First-principles data

At the DFT-r2SCAN level, Nb₃GaSi₅(103) surface (Cmcm, no. 63) shows a surface energy γ of 1.47 J/m^2.